Formula  System  Method  Remark  Result
ZnSe (F-43m) with 6.25% of the Se atoms replaced by Br (1.4×10²¹ cm⁻³)  periodic array of neutral dopants, at the undoped r2SCAN lattice, no spin-orbit coupling  DFT (r2SCAN)  the same calculation in HSE06 missed its lab check; the sampled k-points may miss some valleys  optical bandgap increase of the undoped host with as many excess electrons in a homogeneous neutralizing background 1.451 eV; optical effective mass for the same electron doping modelled by a uniform neutralising background instead of dopants 0.407 m_0; bare plasma frequency ωp of the dopant-free host with equally many electrons in jellium 2.16 eV
GaSb (F-43m) with Te on 6.25% of the Sb sites (1.1×10²¹ cm⁻³)  periodic array of neutral dopants, at the undoped r2SCAN+rVV10 lattice, no spin-orbit coupling  TASK on r2SCAN geometries  the same calculation in HSE06 missed its lab check  Burstein–Moss shift ΔEBM (undoped host, rigid bands, same electron concentration) 0.775 eV; m*e,opt of the undoped host in the RBA at matched carrier density 0.204 m_0; unscreened plasma frequency ħω_p (rigid-band model of the undoped host, same electron density) 2.73 eV